O-covered fcc Ir(110), 8.0 O atoms nm⁻², random deposition followed by annealing, 2-sample average, 125 Å² lateral cell / r2SCAN / avg. Ir-O bond length, deposit–substrate: 1.90 Å